DFT results

Formula & Space group & Theory & Heat of formation [eV/atom] \\
\hline
trigonal AlN3ScY & P3m1 & PET-OMAD-S (machine-learned potential) & -1.6 \\
rhombohedral Br6SnZn & R-3 & PET-MAD-S 1.6+D3(BJ) (machine-learned potential) & -1.0 \\
orthorhombic Lu4P4PdPt3 & Fmm2 & r2SCAN & -1.4 \\
Mg2SiTeSe3 & Cm & r2SCAN & -0.9 \\
Be5Sc & P6/mmm & PET-OMAD-S (machine-learned potential) & -0.2 \\
trigonal Li3Sb2Y & P-3m1 & PET-OMAD-S (machine-learned potential) & -0.9 \\
cubic Mo3Pb & Pm-3n & r2SCAN & 0.4 \\
hexagonal Be5Hf & P6/mmm & PBEsol & -0.2 \\